Computed values

Br/Mo(110) at a coverage of 1.2 atoms/nm², recoil ejection of MoBr from the surface, kick along the outward normal to the group MoBr as a whole with ligands that it shared with its neighbours, which has 10 Mo-Mo and 2 Br-Mo bonds to the surface and whose Mo lies 2.09 Å below the highest atom, 0.84 nm² cell at 0 K, one trajectory after a recoil of 9.467 eV by r2SCAN molecular dynamics => max atomic displacement (slab atoms, at the time of MoBr escape) 0.19 Å